Simulation summary

We ran r²SCAN on a Zn atom (with a share of the trapped electrons; neighbours O at 1.91 and 1.97 Å; nearest metal Ga at 2.49 Å; 1.5 Å from the defect) at an O vacancy (charge 0; the missing O was bonded to 2 In, 1 Ga and 1 Zn; nearest metals Zn at 1.5 Å, Ga at 1.6 Å, In at 2.7 Å, In at 2.7 Å and Zn at 3.2 Å) in non-crystalline In–Ga–Zn oxide with [In]:[Ga]:[Zn] = 2:1:2 (remark: a learned potential made the glass) and found that its n<sub>s</sub>(defect) − n<sub>s</sub>(no defect) within the same atom's sphere is 0.12.